DFT results

Within r2SCAN meta-GGA, Li3Tm3ZrS8 (R-3m) is found to have an ab-plane effective electron mass of 0.60 mₑ and an electron m* (∥ c) of 1.1 mₑ.
SbPO4 (P21/m) was studied in r2SCAN+rVV10, where its electron effective mass at 24° from the normal to the ab plane equals 1.2 mₑ, its electron effective mass along the b axis equals 3.5 mₑ and its effective electron mass at 24° to the a direction equals 4.7 mₑ.
AgRhF6 (P-1) was studied in r2SCAN meta-GGA, where its electron effective mass me* at 19° to [101] equals 1.3 mₑ, its effective electron mass at 25° to the a direction equals 2.5 mₑ and its electron effective mass at 11° from the normal to the ac plane equals 7.8 mₑ.
Mg3Fe2O5 (P-1) was studied in r2SCAN+U, where its electron effective mass me* at 14° to [1−1−1] equals 0.38 mₑ, its electron effective mass me* at 8° to [1−11] equals 0.40 mₑ and its effective electron mass at 31° to the a direction equals 0.44 mₑ.
double perovskite La2FeCrO6 (P2_1/c) was studied in r2SCAN+U, where its electron effective mass at 3° from the normal to the ab plane equals 2.8 mₑ, its electron effective mass along the b axis equals 4.8 mₑ and its effective electron mass at 3° to the a direction equals 5.2 mₑ.
Within r2SCAN meta-GGA, NaGeH (P2_1/m) is found to have an electron effective mass along the b axis of 0.072 mₑ, an electron effective mass at 7° from the normal to the ab plane of 0.097 mₑ and an effective electron mass at 7° to the a direction of 1.4 mₑ.
Within r2SCAN+U, Cs2Li3FeO4 (Ibam) is found to have an electron effective mass along the b axis of 23 mₑ.
Within r2SCAN meta-GGA, Mg2In3VS8 (R-3m) is found to have an ab-plane effective electron mass of 9.5 mₑ and an electron m* (∥ c) of 3.2 mₑ.